compound  space group  case  method  remark  result
RhPt5  -  (100) film, about 10 Å thick, with Ni for the outermost Pt  optB88-vdW  -  N(E) within ~0.2 eV of EF 1.698 states/eV per atom; electron spin polarization in an energy window around EF -24.86 %; maximum local spin moment 0.877 μB
Ti4FeNi  Cmmm  -  r2SCAN meta-GGA  -  N(E) within ~0.2 eV of EF 1.002 states/eV per atom
TiNb2Mn3(110) slab  P4/mmm  4.2-Å-thick slab  r2SCAN meta-GGA  doubtful  N(E) within ~0.2 eV of EF 0.950 states/eV per atom; electron spin polarization in an energy window around EF -33.63 %; maximum local spin moment 2.765 μB
ZrTiSi4(010) slab  P-1  10.0-Å-thick slab  WC  -  N(E) within ~0.2 eV of EF 0.525 states/eV per atom
Hf2Ti3Ge4(010) slab  P21/c  10.3-Å-thick slab  HSE06 hybrid DFT  -  N(E) within ~0.2 eV of EF 0.488 states/eV per atom
Cr3N(11-20) slab  P6322  4.6-Å-thick slab  r2SCAN meta-GGA  -  N(E) within ~0.2 eV of EF 0.792 states/eV per atom
Mg3Y3Au2Ga(10-10) slab  P-62m  13.1-Å-thick slab  GGA-PBEsol  -  N(E) within ~0.2 eV of EF 0.737 states/eV per atom
HfTaC2(110) slab  P4/nmm  4.5-Å-thick slab  r2SCAN meta-GGA  -  N(E) within ~0.2 eV of EF 0.298 states/eV per atom